Calculated properties

| crystal | symmetry | system | theory | remark | principal ¹⁷O hyperfine value (smallest in size) [MHz] | principal ¹⁷O hyperfine value (middle in size) [MHz] | principal ¹⁷O hyperfine value (largest in size) [MHz] | core-polarization part of the isotropic ¹⁷O hyperfine coupling [MHz] |
|---|---|---|---|---|---|---|---|---|
| α-quartz SiO2 | P3221 | Al on Si's site next to interstitial H, charge -1, spin 1/2, about C1 symmetry, nucleus: O with 2 Si at 1.60 to 1.63 Å, 2.41 Å from the atom with the most spin | DFT-HSE06 | this charge is never the stable one | -9.75 | -9.82 | -21.6 | 2.71 |